Ba3PdAg (Cmcm, No. 63) | r²SCAN | electronic DOS at the Fermi energy: 0.68 per eV per atom
BaSrRuO4 (I4mm, No. 107) | r²SCAN | electronic DOS at the Fermi energy: 0.25 per eV per atom
HfCoSi2 (Immm, No. 71) | r²SCAN | electronic DOS at the Fermi energy: 0.48 per eV per atom
NiCu (P63/mmc) | r²SCAN | electronic DOS at the Fermi energy: 0.58 per eV per atom
AgCu3Ni4O12 (Im-3, No. 204) | r2SCAN+U | electronic DOS at the Fermi energy: 0.64 per eV per atom
Y3Mn2Co7 (R-3m, No. 166) | r²SCAN | electronic DOS at the Fermi energy: 0.60 per eV per atom
TbRh3B2 (P6/mmm) | r²SCAN | electronic DOS at the Fermi energy: 0.36 per eV per atom
Ba2Pd4InGe3 (P-4m2, No. 115) | r²SCAN | electronic DOS at the Fermi energy: 0.66 per eV per atom